Simulation summary

Within HSE06 hybrid DFT, Cs2AgPbF6 in Fm-3m, No. 225 is found to have a frequency of the lowest Γ-point optical mode (negative values denote imaginary frequencies) of 52.50 cm^-1.
Experimentally, unstrained LiF (Fm-3m) has a thermal conductivity of 11.3 W/(m K) (300 K). LiF (lithium fluoride) in Fm-3m, No. 225 (+0.8% biaxial strain in the (110) plane) was studied in DFT (PBEsol), where its frequency of the lowest Γ-point optical mode (negative values denote imaginary frequencies) equals 292.4 cm^-1, its mean κ_lat (T = 300 K) equals 12.38 W/(m K) and its κl,avg (300 K, no isotope scattering) equals 12.45 W/(m K).
TaAs (tantalum arsenide) in I41md, No. 109 (+1.5% uniaxial strain along [001], other dimensions held) was studied in DFT (PBEsol), where its frequency of the lowest Γ-point optical mode (negative values denote imaginary frequencies) equals 122.8 cm^-1.
Sn5GeSi3C in Cm was studied in PET-OMat-S (machine-learned potential), where its frequency of the lowest Γ-point optical mode (negative values denote imaginary frequencies) equals 48.59 cm^-1.